DFT-PBEsol gives TaVCo4Mo2 in #115 an atomic volume of 12.6 Å³ per atom.

DFT-PBEsol predicts that Lu4AuCu2Ga in #166 has a lowest ω_opt(Γ) (< 0 if imaginary) of 57.12 1/cm.

DFT-r2SCAN predicts that Cr2MoMnO8 in #8 has a formation energy per atom of -2.08 eV/atom.

DFT (LDA) gives Y3Ru2Pb in #123 an atomic volume of 21.1 Å³ per atom.

DFT-PBEsol predicts that Na3SeO4F in I4/mcm has a formation energy per atom of -1.61 eV/atom.

mBEEF predicts that MnC18N5H16O4 in P-1 (+4.5% uniaxial strain along [001], other dimensions held) has a net magnetization of 0.09 μ_B/atom.

DFT-HSE06 gives Cu6TaVTe8 in #115 (+3% biaxial strain in the (110) plane) an electron band mass of 1.54 mₑ.

DFT-r2SCAN gives SrY4S5 in #166 a theoretical density of 4.528 g/cm3, an avg. NN distance rNN of 2.785 Å, an a-axis lattice constant of 3.969 Å, a lattice parameter c of 48.66 Å and a mean bond length between the S site and its 6 nearest neighbours of 2.809 Å.

MS0 gives Co2Au5Si in Pbam (remark: doubtful: it includes the strain energy of another functional's geometry) a formation energy per atom of 0.08 eV/atom.

PET-OMat-S (machine-learned potential) predicts that CaRuFeGe2 in I-4m2 has a single-crystal elastic constant C44 of 51.86 GPa, a Hill-averaged Poisson ratio of 0.314, a longitudinal acoustic velocity (polycrystalline average) of 4.784 km s⁻¹, a polycrystalline transverse sound velocity of 2.494 km s⁻¹ and an elastic Debye temperature θD of 318.8 K.

DFT-HSE06 predicts that Ba2LaTaO6 in #148 has a calculated smallest direct gap of 5.268 eV.

r²SCAN+rVV10 gives Pt10GaPb in #47 a density of states within about 0.4 eV of the Fermi energy of 0.756 states/eV per atom.